Calculations on ordered Hf0.25Zr0.75S2 (Amm2, orthorhombic) with PBE0@PBE yield a computed lowest direct bandgap of 2.599 eV. With GGA-PBEsol, we obtain for NiAl2 (P-3m1, trigonal) (remark: doubtful) a mean carrier speed at the Fermi energy of 5.833 10⁵ m/s.